Within HSE06 ΔSCF, a Si atom (bonded to 3 O at 1.62 to 1.67 Å and 1 Si at 2.51 Å; 1.4 Å from the defect's centre; 2.4 Å into the amorphous SiO2 from the Si/SiO2 interface at the channel's upper face) at an O vacancy (charge 0; 2.2 Å into the amorphous SiO2 from the Si/SiO2 interface at the channel's upper face) in a stack of ZrO2 on SiO2/Si(001) (remark: atoms' shifts narrowly missed their lab check; one small model of the interface; the frozen core made Si's shifts 12% too large in test molecules) is found to have a Si 2p binding energy shift with respect to the same atom without the defect of -0.67 eV.

Within PBEsol ΔSCF on HSE06 geometries, a Si atom (bonded to 2 O at 1.64 to 1.66 Å, 1 Si at 2.31 Å and 1 Ge at 2.33 Å; bonded to the added O; 0.8 Å into the Si0.5Ge0.5 from the Si0.5Ge0.5/SiO2 interface at the channel's upper face) at a Si dangling bond (backed by one Ge, one O and one Si) with added OH (charge 0; 0.2 Å into the amorphous SiO2 from the Si0.5Ge0.5/SiO2 interface at the channel's upper face) in a stack of HfO2/SiO2 on Si0.5Ge0.5(001) strained to Si (remark: atoms' shifts narrowly missed their lab check; one small model of the interface; the alloy is an ordered stand-in; the frozen core made Si's shifts 12% too large in test molecules) is found to have a Si 2p BE shift (reference: mean line position inside defect-free Si0.5Ge0.5) of 1.30 eV, an initial-state component of the Si 2p binding-energy shift, referenced to the average peak position inside the pristine Si0.5Ge0.5 of 0.54 eV and a final-state contribution to the Si 2p binding-energy shift relative to the mean line inside defect-free Si0.5Ge0.5 of 0.76 eV.

Within r²SCAN ΔSCF on HSE06 geometries, a Si atom (bonded to 3 O at 1.62 to 1.67 Å and 1 Si at 2.42 Å; 1.3 Å from the defect's centre; 1.1 Å into the amorphous SiO2 from the SiO2/Hf0.5Zr0.5O2 interface nearest the channel's lower face) at an O vacancy (charge 0; 2.3 Å into the amorphous SiO2 from the SiO2/Hf0.5Zr0.5O2 interface nearest the channel's lower face) in a stack of Hf0.5Zr0.5O2 on SiO2/Si(001) (remark: atoms' shifts narrowly missed their lab check; one small model of the interface; includes a wider rearrangement of the stack; the frozen core made Si's shifts 12% too large in test molecules) is found to have a Si 2p binding energy shift with respect to the same atom without the defect of -1.13 eV.

Within PBEsol ΔSCF on HSE06 geometries, a Si atom (bonded to 1 H at 1.49 Å and 3 O at 1.60 to 1.63 Å; bonded to the added H; 1.3 Å into the amorphous SiO2 from the interface) at an O vacancy with added H (charge +1; at the interface) in a stack of HfO2 on SiO2 (both amorphous) (remark: atoms' shifts narrowly missed their lab check; one small model of the interface; the frozen core made Si's shifts 12% too large in test molecules) is found to have a Si 2p binding energy shift relative to the average inside the defect-free amorphous SiO2 of 0.26 eV, an initial-state (IS) core-level shift ΔEIS of Si 2p, with the mean binding energy inside the defect-free amorphous SiO2 taken as zero of 0.61 eV and a ΔBE(Si 2p), final-state component, w.r.t. avg. BE inside defect-free a-SiO2 of -0.35 eV.

A Si atom (bonded to 1 H at 1.51 Å, 1 O at 1.66 Å and 2 Si at 2.32 to 2.35 Å; bonded to the added H; 1.1 Å into the Si from the interface) at a regular Si-Si bond with added 2 H (charge +2; 0.6 Å into the Si from the interface) in a stack of Si4O5N2-covered Si(001) was studied in r²SCAN ΔSCF on HSE06 geometries (remark: atoms' shifts narrowly missed their lab check; one small model of the interface; the frozen core made Si's shifts 12% too large in test molecules), where its Si 2p binding energy shift with respect to the same atom without the defect equals 0.97 eV.

Within HSE06 ΔSCF, a Si atom (bonded to 3 Si at 2.35 to 2.42 Å; 3.5 Å from the defect's centre; 3.4 Å into the Si from the interface) at a Si vacancy (charge -2; 3.4 Å into the Si from the interface) in a stack of pseudomorphic Si0.5Ge0.5 layer on the Si(001) substrate (remark: atoms' shifts narrowly missed their lab check; one small model of the interface; the frozen core made Si's shifts 12% too large in test molecules) is found to have a Si 2p binding energy shift with respect to the same atom without the defect of -0.91 eV.

A Si atom (bonded to 3 Si at 2.35 to 2.51 Å; 2.0 Å from the defect's centre; 6.2 Å into the Si from the interface) at a Si vacancy (charge 0; 7.7 Å into the Si from the interface) in a stack of 1.5% biaxially compressed SiO2/Si(001) was studied in PBEsol ΔSCF on HSE06 geometries (remark: atoms' shifts narrowly missed their lab check; one small model of the interface; the frozen core made Si's shifts 12% too large in test molecules), where its Si 2p core-level binding-energy shift ΔEB from the average peak position inside the pristine silicon equals 0.10 eV, its silicon 2p chemical shift excluding final-state screening, referred to the average photoemission line inside the Si without the defect equals 0.49 eV and its screening contribution to the Si 2p binding-energy shift with respect to the average inside the silicon without the defect equals -0.39 eV.

A Si atom (bonded to 1 O at 1.62 Å and 3 Si at 2.33 to 2.35 Å; bonded to the added O; 2.8 Å into the Si from the Si/SiO2 interface at the channel's upper face) at interstitial O (charge 0; 3.5 Å into the Si from the Si/SiO2 interface at the channel's upper face) in a stack of HfO2/SiO2 on Si(001) was studied in HSE06 ΔSCF (remark: atoms' shifts narrowly missed their lab check; one small model of the interface; the frozen core made Si's shifts 12% too large in test molecules), where its Si 2p binding energy shift with respect to the same atom without the defect equals 0.58 eV.

Within HSE06 ΔSCF, a Si atom (bonded to 3 O at 1.62 to 1.65 Å and 1 Si at 2.36 Å; 1.2 Å from the defect's centre; 5.0 Å into the amorphous SiO2 from the interface at the N face (000-1) of GaN) at an O vacancy (charge 0; 4.1 Å into the amorphous SiO2 from the interface at the N face (000-1) of GaN) in a stack of SiO2/GaN (polar faces) (remark: atoms' shifts narrowly missed their lab check; one small model of the interface; the frozen core made Si's shifts 12% too large in test molecules) is found to have a Si 2p binding energy shift with respect to the same atom without the defect of -0.74 eV.

Within HSE06 ΔSCF, a Si atom (bonded to 4 O at 1.57 to 1.77 Å; 2.8 Å from the defect's centre; 4.6 Å into the amorphous SiO2 from the interface) at an O vacancy (charge +2; 3.2 Å into the amorphous SiO2 from the interface) in a stack of amorphous SiO2 on amorphous InGaZnO4 (remark: atoms' shifts narrowly missed their lab check; one small model of the interface; includes a wider rearrangement of the stack; atoms move off their sites; the frozen core made Si's shifts 12% too large in test molecules; not converged with the cell's size) is found to have a Si 2p binding energy shift with respect to the same atom without the defect of 2.20 eV.

Within PBEsol ΔSCF on HSE06 geometries, a Si atom (bonded to 3 O at 1.62 to 1.65 Å and 1 Si at 2.56 Å; 1.3 Å from the defect's centre; 1.7 Å into the amorphous SiO2 from the interface) at an O vacancy (charge 0; 2.2 Å into the amorphous SiO2 from the interface) in a stack of SiO2 on strained Si0.75Ge0.25(001) lattice-matched in plane to Si (remark: atoms' shifts narrowly missed their lab check; one small model of the interface; the alloy is an ordered stand-in; the frozen core made Si's shifts 12% too large in test molecules; includes this model's interface dipole) is found to have a Si 2p BE shift (reference: mean line position inside defect-free Si0.75Ge0.25) of 2.93 eV, an initial-state component of the Si 2p binding-energy shift, referenced to the average peak position inside the pristine Si0.75Ge0.25 of 1.51 eV and a final-state contribution to the Si 2p binding-energy shift relative to the mean line inside defect-free Si0.75Ge0.25 of 1.42 eV.

A Si atom (bonded to 3 Si at 2.35 to 2.37 Å and 1 Ge at 2.39 Å; 3.9 Å from the defect's centre; 7.3 Å into the Si0.75Ge0.25 from the Si0.75Ge0.25/SiO2 interface at the channel's upper face) at a Si vacancy (charge 0; spin moment 2 μB; 7.3 Å into the Si0.75Ge0.25 from the Si0.75Ge0.25/SiO2 interface at the channel's upper face) in a stack of HfO2/SiO2 on Si0.75Ge0.25(001) strained to Si was studied in r²SCAN ΔSCF on HSE06 geometries (remark: atoms' shifts narrowly missed their lab check; one small model of the interface; the alloy is an ordered stand-in; the mean of any spin-split line; the frozen core made Si's shifts 12% too large in test molecules), where its Si 2p binding energy shift with respect to the same atom without the defect equals -0.14 eV.

Within HSE06 ΔSCF on r²SCAN geometries, a silicon substitutional on arsenic next to a silicon substitutional on boron in cubic AsB in #216 (charge 0, atom: Si with 1 Si at 2.24 Å and 3 As at 2.28 Å, part of the defect) (remark: such values missed their lab check; one k-point can split like atoms by about 0.3 eV; the frozen core may make Si's shifts 10 to 20% too large) is found to have a Si 2p core-level shift with respect to Si_B in the +1 charge state of -0.99 eV.

Within PBEsol ΔSCF on r²SCAN geometries, a Si atom (bonded to 3 O at 1.65 to 1.70 Å and 1 Si at 2.41 Å; 1.2 Å from the defect's centre; 5.1 Å into the amorphous SiO2 from the electrode's outer plane) at an O vacancy (3.9 Å into the amorphous SiO2 from the electrode's outer plane) in a stack of amorphous SiO2 between TaN(001) electrodes with 4.0 more O per nm² (remark: atoms' shifts narrowly missed their lab check; one small model of the interface; the frozen core made Si's shifts 12% too large in test molecules) is found to have a Si 2p binding energy shift with respect to the same atom without the defect of -0.82 eV, a ΔEB^initial(Si 2p) vs. the same atom without the defect of -0.15 eV and a final-state contribution to the Si 2p core-level shift relative to the same atom without the defect of -0.67 eV.

Within r²SCAN ΔSCF on HSE06 geometries, a Si atom (bonded to 3 O at 1.61 to 1.67 Å and 1 Si at 2.37 Å; 1.1 Å from the defect's centre; 2.1 Å into the amorphous SiO2 from the interface) at an O vacancy (charge -2; 2.0 Å into the amorphous SiO2 from the interface) in a stack of 4H-SiC(11-20)/SiO2 interface structure (remark: atoms' shifts narrowly missed their lab check; one small model of the interface; its carriers may lie in a trap of the stack's own; the defect has rebonded away from its first site; the frozen core made Si's shifts 12% too large in test molecules; includes this model's interface dipole; not converged with the cell's size) is found to have an EB(Si 2p) − ⟨EB⟩(Si 2p inside defect-free 4H-SiC) of -0.68 eV.

An aluminum substitutional on boron next to a silicon substitutional on boron in h-BN (at the measured lattice, charge +1, atom: Si with 4 N at 1.63 to 1.98 Å, part of the defect) was studied in PBEsol ΔSCF on r²SCAN geometries (remark: such values missed their lab check; the frozen core may make Si's shifts 10 to 20% too large), where its Si 2p core-level shift with respect to Si_B in the +1 charge state equals -0.35 eV.

Within PBEsol ΔSCF on r²SCAN geometries, an yttrium substitutional on zirconium in O4SiZr in #141 (charge -1, atom: Si with 4 O at 1.61 to 1.63 Å, 3.0 Å from the defect) (remark: such values missed their lab check; the frozen core may make Si's shifts 10 to 20% too large) is found to have a Si 2p BE shift vs. pristine crystal of -0.41 eV.

A Si atom (bonded to 3 N at 1.71 to 1.80 Å and 1 Si at 2.26 Å; 2.3 Å from the defect's centre; 3.6 Å into the amorphous Si3N4 from the interface) at an N vacancy (charge -1; 3.2 Å into the amorphous Si3N4 from the interface) in a stack of Si3N4-covered Si(001) was studied in PBEsol ΔSCF on HSE06 geometries (remark: atoms' shifts narrowly missed their lab check; one small model of the interface; the frozen core made Si's shifts 12% too large in test molecules), where its Si 2p binding energy shift with respect to the same atom without the defect equals -1.44 eV, its ΔEB^initial(Si 2p) vs. the same atom without the defect equals -1.19 eV and its final-state contribution to the Si 2p core-level shift relative to the same atom without the defect equals -0.25 eV.

A Si atom (bonded to 3 N at 1.76 to 1.85 Å and 1 Si at 2.58 Å; 1.7 Å from the defect's centre; 4.5 Å into the amorphous Si3N4 from the interface at the Ga face (0001) of GaN) at an N vacancy (charge -1; 3.4 Å into the amorphous Si3N4 from the interface at the Ga face (0001) of GaN) in a stack of Si3N4/GaN (polar faces) was studied in HSE06 ΔSCF (remark: atoms' shifts narrowly missed their lab check; one small model of the interface; the frozen core made Si's shifts 12% too large in test molecules), where its Si 2p binding energy shift with respect to the same atom without the defect equals -1.92 eV.

A Si atom (bonded to 4 O at 1.58 to 1.78 Å; 2.6 Å from the defect's centre; 4.9 Å into the amorphous SiO2 from the interface) at an O vacancy (charge +2; 3.0 Å into the amorphous SiO2 from the interface) in a stack of o-Hf0.5Zr0.5O2(100) on a-SiO2 was studied in r²SCAN ΔSCF on HSE06 geometries (remark: atoms' shifts narrowly missed their lab check; one small model of the interface; the alloy is an ordered stand-in; the frozen core made Si's shifts 12% too large in test molecules), where its Si 2p binding energy shift relative to the average inside the defect-free amorphous SiO2 equals 1.98 eV.

A Si atom (bonded to 3 O at 1.60 to 1.62 Å and 1 N at 1.69 Å; 4.2 Å from the defect's centre; 0.4 Å into the amorphous SiO2 from the interface) at interstitial O (charge 0; 0.5 Å into the amorphous Si3N4 from the interface) in a stack of SiO2/Si3N4 stack was studied in HSE06 ΔSCF (remark: atoms' shifts narrowly missed their lab check; one small model of the interface; the frozen core made Si's shifts 12% too large in test molecules), where its Si 2p binding energy shift with respect to the same atom without the defect equals -0.02 eV.

Within HSE06 ΔSCF on r²SCAN geometries, a niobium substitutional on silicon in zinc blende GeSi (an ordered alloy, charge +1, atom: Si with 4 Ge at 2.41 to 2.49 Å and 1 Nb at 3.17 Å, 3.2 Å from the defect) (remark: such values missed their lab check; one k-point can split like atoms by about 0.3 eV; the frozen core may make Si's shifts 10 to 20% too large) is found to have a Si 2p BE shift vs. pristine crystal of 0.36 eV.

Within PBEsol ΔSCF on r²SCAN geometries, a silicon substitutional on gallium next to a missing arsenic atom in CuAu-I ordered As2GaIn in #115 (In and Ga in alternate (001) planes (the real alloy is mostly random), charge 0, atom: Si with 3 As at 2.44 to 2.47 Å, part of the defect) (remark: such values missed their lab check; one k-point can split like atoms by about 0.3 eV; the frozen core may make Si's shifts 10 to 20% too large) is found to have a Si 2p core-level shift with respect to Si_Ga in the +1 charge state of -1.23 eV.

A Si atom (bonded to 4 O at 1.59 to 1.66 Å; 5.0 Å into the amorphous SiO2 from the electrode's outer plane) in a stack of amorphous SiO2 sandwiched between two Pt(111) electrodes was studied in LAK ΔSCF on r²SCAN geometries (remark: atoms' shifts narrowly missed their lab check; one small model of the interface; the stack has a lower, rebuilt form; the shift's zero is unsure by a few tenths of an eV; the frozen core made Si's shifts 12% too large in test molecules), where its Si 2p XPS chemical shift referenced to the average binding energy of amorphous SiO2 sites 3 to 5.5 Å from the metal equals 0.18 eV.